- PdPtIn (P2_1/m): r²SCAN mean Bader basin volume (Pd) 16.3 Å³, mean Bader basin volume (Pt) 19.1 Å³, mean Bader basin volume (In) 14.6 Å³
- AsN (C2/m): r2SCAN+rVV10 mean Bader basin volume (As) 28.1 Å³, mean Bader basin volume (N) 18.7 Å³
- NiZn2Al6 (P-62m): r²SCAN mean Bader basin volume (Ni) 26.6 Å³, mean Bader basin volume (Zn) 22.3 Å³, mean Bader basin volume (Al) 10.6 Å³
- Ba2Pt6GeAs (R-3m): r²SCAN mean Bader basin volume (Ba) 25.4 Å³, mean Bader basin volume (Pt) 22.8 Å³, mean Bader basin volume (Ge) 14.4 Å³, mean Bader basin volume (As) 15.2 Å³